crystal; space group; case; theory; remark; result
SiH4 adsorbed on α-cristobalite SiO2(101) with 4.9 OCH3 per nm²; -; coverage 0.61 per nm², intact; r2SCAN+rVV10; not checked against measurements; adsorption energy (negative if bound) -0.25 eV
a free-standing (111) film of 5 cation layers cut from polar orthorhombic (Pca21) HfO2; -; polar axis c, with 1 NH3 taken up on each face per 45 Å² cell; r2SCAN+rVV10; "not checked against measurements; includes the effect of the field from its faces' net charge"; "excess stress per face along the cell's 7.11 Å edge (positive if tensile) 2.30 N/m; excess stress per face perpendicular to the cell's 7.11 Å edge (positive if tensile) 1.85 N/m; magnitude of the shear excess stress per face along the cell's 7.11 Å edge 0.25 N/m"
bare (111) face of copper; -; bis(dimethylamino)dimethylsilane adsorbed, 0.88 nm² surface unit cell, gas-phase pressure of 10 Pa; transition-state theory on optB88-vdW//r2SCAN+rVV10; not checked against measurements; log10 of the equilibrium fractional coverage by the intact molecule, ignoring reactions (250 °C) -7.2
a shorted capacitor of polar (Pca21) Hf0.5Zr0.5O2 (001) between Mo(110) electrodes; -; 8 cation planes thick, ordered alloy, bcc Mo strained to fit the film, abrupt single-domain model, polarization counted from cubic fluorite, with 1 O removed for each outermost cation at its top interface, polarized toward the top interface; LDA on r2SCAN+rVV10 geometries; not checked against measurements; out-of-plane electric field in the film (negative if it opposes the polarization) -4.8 MV/cm
SiC; F-43m; recoiling C atom, bonded to 4 Si, 184-atom cell at 0 K, kicked along [0.17 -1 0.01], 48° from pointing at a bonded neighbour, on a line that passes 0.7 Å from the C atom 4.3 Å ahead; r2SCAN molecular dynamics; not checked against measurements; energy stored in the relaxed damage (after a recoil of 20.6 eV) 11.51 eV
rutile stannic oxide; #136; silicon dopant on a tin site (Si_{Sn}), charge 0, atom: O with 1 Si at 1.88 Å and 2 Sn at 2.11 Å, 1.9 Å from the defect; HSE06 ΔSCF on r2SCAN geometries; such values missed their lab check; core-level O 1s binding-energy shift (relative to the perfect crystal) -0.13 eV
zinc-blende boron monoarsenide; -; oxygen dopant on an arsenic site (O_{As}), charge state +1, off-center O, free-carrier scattering neglected, defect concentration 1×10²⁰ cm⁻³; HSE06 (partly with r2SCAN force constants) + T-matrix and Boltzmann transport; "the same calculation in r2SCAN missed its lab check on dopants that give free carriers; from a small supercell, whose images affect the defect strongly"; "reduction of the lattice thermal conductivity at 300 K 94 %; added thermal resistivity at 300 K 8.9 m K/kW"
amorphous In-Ga-Zn oxide (In:Ga:Zn = 2:1:3); -; O atom (bonded to 1 In and 3 Zn at 1.97 to 2.18 Å), defect-free, quenched sample 1; LAK on r2SCAN geometries; "such values missed their lab check; a learned potential made the glass"; quadrupole coupling C_Q of ¹⁷O -2.13 MHz